{"compound": "bare CoSi2(111), ending in a Si-Co-Si trilayer", "system": "Cl atom (bonded to Sn; one of 2 alike) of intact adsorbed SnCl4, coverage 0.91 per nm²", "method": "r2SCAN+rVV10", "remark": "partly dissociated, with a bond stretched by over 18%; at best metastable, as a reacted form is lower", "r(Cl-Sn) [Å]": 2.35, "height above the topmost non-hydrogen atom of the adsorbate-free surface [Å]": 3.6}